diffusion of the pair of substitutional Si and a vacancy on Cu sites along the (112)[1-10] symmetric tilt grain boundary in θ-CuAl2 / PBEsol (remark: not checked against measurements; a path might leave an antisite behind; a lower path may exist) / migration barrier (along [1-10]): 2.14 eV / migration barrier (along [11-1]): 1.94 eV / migration barrier in the easiest direction minus the bulk's: 0.91 eV / migration barrier in the easiest direction minus the bulk's, plus the segregation energy: 0.44 eV
CdF2 (bulk) (Fm-3m), etch reaction CdF2(s) + HNMe2(g) → CdF(NMe2)(g) + HF(g) / ωB97M-V//r2SCAN+rVV10 (remark: only r2SCAN+rVV10 has a lab check's verdict) / overall reaction energy per atom removed: 3.83 eV
HF-mediated oxidation of the Ge-H linkage of cluster GeH2(SiH3)-H (SiGe model) by H2O2 in H2O, microsolvated by 3 additional waters, 1 M etchant with its components preassociated, oxidation in a single step / PBE0-D3(BJ)/SMD//B3LYP-D4 (remark: this method missed its lab check; the change with temperature is unreliable; B3LYP-D4 and ωB97M-V disagree, so the saddle may be misplaced; ωB97M-V's barriers for Ge and SiGe are far above those from measured etch rates) / log10 of the Eyring rate per bond in s⁻¹ (80 °C, 1 mol/L of preassociated etchant): -6.3
aluminum nitride, beryllium at the aluminum position, spin-polarized, total moment 1 μB at charge state 0 and 0 μB at charge state -1 / DD-r2SCAN (remark: from an extrapolated curve; such values missed their lab check) / relaxation energy (charge 0, from the geometry of charge -1): 1.30 eV / Huang Rhys factor (charge 0, from the geometry of charge -1): 24
amorphous In-Ga oxide (In:Ga = 3:1), O atom (bonded to 3 In and 1 Ga; to 2 In and 1 Ga without the defect; 2.61 Å from the defect) at an O vacancy holding two H (charge 0; as two H on metals; the missing O was bonded to 3 In and 1 Ga; nearest metals Ga at 2.1 Å, In at 2.2 Å, In at 2.2 Å, In at 2.3 Å and In at 3.6 Å) / LAK on r2SCAN geometries (remark: such values missed their lab check; a learned potential made the glass) / quadrupole coupling C_Q of ¹⁷O: 3.05 MHz
cobalt (Fm-3m), freestanding 0.99-nm-diameter nanowire oriented along the [110] direction, 18 atoms per period / PBEsol (remark: a lower magnetic state may have been missed) / largest atomic magnetic moment: 1.80 μB / lowest atomic magnetic moment (negative if opposed to the largest): 1.62 μB / net sum of the atomic magnetic moments (per 18-atom cell): 30.62 μB
reaction H2* + Br* → HBr* + H* on Mo/Si-terminated tetragonal MoSi2(110) / harmonic transition-state theory on r2SCAN+rVV10//rev-vdW-DF2 (remark: the same calculation in rev-vdW-DF2 missed its lab check on barriers) / log10 of the forward rate constant in s⁻¹ (200 °C, per site at unit coverages): -2.6 / log10 of the forward rate constant in s⁻¹ (300 °C, per site at unit coverages): 0.0 / log10 of the forward rate constant in s⁻¹ (400 °C, per site at unit coverages): 1.8 / log10 of the backward rate constant in s⁻¹ (300 °C, per site at unit coverages): 12.1
polar orthorhombic (Pca21) Hf0.5Zr0.5O2 with Sr on 6.25% of the cation sites and compensating vacancies on 3.12% of the O sites, (001) film at 0% biaxial strain, one quasi-random Hf15Zr15Sr2O62 cell, uniform polarization reversal with the polar and spacer layers swapping roles / HSE06 on r2SCAN+rVV10 geometries / calculated band gap (at the transition state): 5.36 eV
dissociation of adsorbed PF2O into adsorbed PF2 and O on Rh(100) / rev-vdW-DF2 (remark: not checked against measurements) / reaction energy (each species adsorbed separately): 0.34 eV
a-TiSi2O6, one Xe atom, at one cell's bottleneck, in a ring of 3 Ti, 6 Si and 9 O atoms, centred 1.66 Å from the nearest atom of the undisturbed glass, closest contact Xe to Ti 2.81 Å / r2SCAN+rVV10 (remark: not checked against measurements; a learned potential made the glass) / barrier to permeation (highest point of the easiest path through the glass, relative to the free gas): 2.25 eV / barrier to diffusion (highest point of the easiest path through the glass, relative to the lowest site): 2.50 eV / zero-point correction to the barrier to permeation: 0.01 eV
β-Si3N4(0001) with surface group densities of 6.0 nm⁻² for NH2 and 6.0 nm⁻² for NH, etch step (*N)2(*NH)SiBr + HF(g) → (*N)2SiBrF···*NH2 (HF adding across the Si-N back bond (to *NH)), supercell cross-section 1.50 nm² / rev-vdW-DF2//r2SCAN+rVV10 (remark: not checked against measurements) / adsorption energy before reaction (negative if bound): -0.77 eV
TaN (Fm-3m), free-standing 0.99 nm diameter [100] nanowire, 32 atoms per repeat, as Ta16N16, 300 K, current along the wire / PBEsol on rescaled r2SCAN geometries (remark: not checked against measurements; functionals differ widely on its moments) / ballistic conductance: 9.51 G₀ / ballistic conductance per cross-sectional area: 0.962 ×10¹⁵ S/m² / ratio to the bulk's ballistic conductance per area: 0.641 / ratio to the bulk's conductivity (at the same constant relaxation time): 0.299
non-crystalline In-Zn oxide of metal composition In:Zn = 2:1, O atom (bonded to 3 In; 2.58 Å from the defect) at interstitial H (charge -1; as H on metal; nearest metals Zn at 1.6 Å, Zn at 1.8 Å, Zn at 2.9 Å, In at 2.9 Å and In at 3.1 Å) / LAK on r2SCAN geometries (remark: such values missed their lab check; a learned potential made the glass; usually not the lowest form at this charge) / quadrupole coupling C_Q of ¹⁷O: 5.88 MHz
gaseous PO2F, name: fluorodioxophosphorus / G0W0@ωB97X-D3(BJ)//ωB97X-D3(BJ) / binding energy of occupied level 7 (counted from the highest, with levels of like energy grouped): 18.9 eV
ZrO2 + 3.12 at.% Ge + 3.12 at.% Ce (cation basis), orthorhombic Pbca, antipolar, relaxed lattice parameters and positions (zero stress), one Zr30GeCeO64 SQS, no configurational averaging / PBEsol (remark: not checked against measurements) / energy relative to the polar Pca21 phase: 5.4 meV per formula unit
m-hafnium oxide, scandium–vacancy defect pair (Sc_Hf–V_O), minimum-energy configuration at every charge state / DD-r2SCAN (remark: the supercell may bias an open shell's anisotropy; not checked against measurements) / slope of the formation energy with tensile biaxial strain in the (001) plane (charge 0): 26 meV/% / slope of the formation energy with tensile strain under uniaxial stress along [100] (charge 0): -6 meV/%
reaction Ru(C6H6)(chd)* + O* → Ru(cyclo[CH2CHCHCHCHCH])(C6H6)* + OH* on Ru(10-11), chd: 1,3-cyclohexadiene / harmonic transition-state theory on rev-vdW-DF2 (remark: this method missed its lab check on barriers; an adsorbate's ring lies on the surface, and has nearly left its metal) / log10 of the backward rate constant in s⁻¹ (300 °C, per site at unit coverages): -30.8
amorphous In-Ga-Zn oxide (In:Ga:Zn = 1:4:1), O atom (bonded to 2 Ga and 1 Zn at 1.82 to 2.06 Å), defect-free, quenched sample 8 / LAK on r2SCAN geometries (remark: such values missed their lab check; a learned potential made the glass) / quadrupole coupling C_Q of ¹⁷O: 5.74 MHz
cubic ZnS:Br (F-43m) with Br_S on 1.56% of S sites, 4.0×10²⁰ cm⁻³, neutral impurities periodically arranged on sites of -43m symmetry, cell dimensions from r2SCAN for the undoped crystal / r²SCAN (remark: not checked against measurements) / mean nearest-neighbor distance of Br: 2.629 Å / displacement of Br from the lattice site: 0.00 Å / mean nearest-neighbor distance of the replaced atom in the undoped host: 2.334 Å
gaseous Rh(O2CH)3, name: tris(formato)rhodium / G0W0@ωB97X-D3(BJ)//ωB97X-D3(BJ) (remark: not checked against measurements) / binding energy of occupied level 13 (counted from the highest, with levels of like energy grouped): 20.8 eV / binding energy of occupied level 14 (counted from the highest, with levels of like energy grouped): 21.0 eV / binding energy of occupied level 15 (counted from the highest, with levels of like energy grouped): 31.0 eV / binding energy of occupied level 16 (counted from the highest, with levels of like energy grouped): 34.2 eV
V_O + N near the Al2O3/Al0.25Ga0.75N(0001) interface, N-face (000-1) Al0.25Ga0.75N/a-Al2O3 interface 2, 1.1 Å into the Al2O3 / r²SCAN (remark: one site in one model; the defect moves or rebonds away from this site; not checked against measurements) / passivation reaction energy (negative if exothermic) exchanging atoms with N2 molecules (Fermi level at mid-gap of Al0.25Ga0.75N): -1.37 eV / passivation reaction energy (negative if exothermic) from NH3, releasing 3/2 H2 (Fermi level at mid-gap of Al0.25Ga0.75N): -0.38 eV
Mo3Al (Pm-3n), C bound to the Mo vacancy, C with 4 Mo and 2 Al neighbors / r²SCAN / shortest C-Mo distance: 2.06 Å / shortest C-Al distance: 2.23 Å / distance of C from the nearest ideal Mo site (a vacated one): 1.11 Å
a parallel bilayer of CdI2-type ZnBr2 on SnSe2 in AbC BcA stacking, sites lettered from the bottom, anions in capitals, strained to a common lattice / LDA (remark: not checked against measurements) / energy relative to AbC AbC stacking: 11.29 meV per unit cell / interlayer spacing between the facing atomic planes: 3.120 Å / electrostatic potential step (vacuum above minus below): 118.0 mV / interlayer shear mode of rigid layers: 12.6 cm-1 / interlayer breathing mode of rigid layers: 26.9 cm-1
a-SiOₓ (x = 1.75, Si40O70 model), one NH3 molecule, site of lowest insertion energy in one supercell, nearest atom of the unperturbed glass 2.29 Å from its center, tightest contact H–O 1.94 Å / PBE0-D3(BJ) on r2SCAN+rVV10 geometries (remark: not checked against measurements; the glass is a bond-switching model) / solution energy (from the free gas, negative if bound): -0.63 eV
amorphous SiO2 with 2.1 OSiMe3 and 2.1 OH per nm², etch step (*O)3Si(OSi(CH3)3) + H2O(g) → (*O)3Si(OH) + Si(CH3)3(OH)(g) (H2O replacing OSi(CH3)3), at the Si that starts bonded to O at 1.59, O at 1.61, O at 1.65 and O at 1.65 Å, whose 1.59 Å bond breaks, 1.45 nm² cell / r2SCAN+rVV10 (remark: one patch of a glass that a learned potential made; one site of one small amorphous model) / length of the new Si-O bond in the product: 1.61 Å
MoP (P-6m2), B migration by the interstitial mechanism, in the fastest direction, along [001], under 1 bar each of B2H6 and H2, as if the solution stayed dilute and no compound formed / r2SCAN+rVV10 + harmonic transition-state theory on rescaled r2SCAN geometries and vibrations (remark: not checked against measurements) / log10 of the permeability in atoms/(m s) (100 °C): -14.5 / log10 of the permeability in atoms/(m s) (400 °C): 4.3 / log10 of the permeability in atoms/(m s) (800 °C): 13.1
hydroxylated α-Al2O3(0001) slab carrying 15.3 bridging OH groups per square nanometer of surface, O atom (in a molecule with no bond to the surface; bonded to C; one of 3 alike) of intact adsorbed tricarbonyl(1,3-cyclohexadiene)ruthenium, surface coverage 0.73 nm⁻² / r2SCAN on r2SCAN+rVV10 geometries / Bader charge of O (ground state): -1.16 e / Bader charge of O (with the core hole, counting its charge): -0.70 e / adsorbate's gain of Bader electrons with the core hole (which overstates the charge transfer): 0.06 / range of the initial-state O 1s shifts over the like atoms (highest less lowest): 0.05 eV
ditantalum nitride (P-31m), antimony at the nitrogen position, lowest-energy inequivalent site / r²SCAN (remark: not checked against measurements) / solution energy (against bulk Sb and N2): 10.06 eV
rutile TiO2 supercell (16 formula units) with 1 Zn and 2 Sb substituting for Ti atoms, most stable arrangement identified, P1 cell fully relaxed at 0 GPa / PBEsol (remark: not checked against measurements; the rutile cell can't hold a distortion that may lower it) / lowest zone-center optical phonon (48-atom cell, no LO-TO splitting): 50 cm-1 / highest zone-center optical phonon (48-atom cell, no LO-TO splitting): 809 cm-1
single Mo interstitial in low-density amorphous SiO2, in charge state +2, E_F = (E_VBM + E_CBM)/2, averaged over the most favourable site per cell / HSE06 on r2SCAN geometries (remark: not checked against measurements; the glass is a bond-switching model) / solution energy (against a free Mo atom): -0.86 eV
AlBrI3 adsorbed on Al-terminated D023-ZrAl3(110) / RPBE//rev-vdW-DF2 (remark: the same calculation in rev-vdW-DF2 missed its lab check; some starts fell apart, so it may be short-lived) / formation energy (against Al(s), HBr(g), HI(g) and H2(g)): -4.79 eV
fourth transition state in the aqueous cleavage of the Si-Si bond of SiHF2-SiH3 (a cluster model of silicon) by NH2O⁻, 3 further explicit waters, etchant at 1 mol/L, associative path; at this point: Si-Si breaks / ωB97M-V/SMD//B3LYP-D4 / Si-Si Wiberg bond order (bond to the leaving group): 0.36 / intrinsic atomic orbital charge on the central Si: 1.57 e / intrinsic atomic orbital charge on the leaving Si: -0.15 e